Computed values

With DD-r²SCAN, we obtain for Ga on Hf's site next to a vacancy of O in HfZrO4 (Pc) (on the O site with 2 Hf + 1 Zr neighbours at a mean 2.11 Å, net spin 1 μB at charge +2 and 0 μB at charge +1) (remark: such values missed their lab check) an effective phonon energy (charge +2, along the +2/+1 configuration coordinate) of 28 meV, a relaxation energy (charge +1, from the geometry of charge +2) of 1.49 eV, a Huang Rhys factor (charge +1, from the geometry of charge +2) of 42, an effective phonon energy (charge +1, along the +2/+1 configuration coordinate) of 31 meV and an emission width at 0 K (electron capture at charge +2) of 0.56 eV.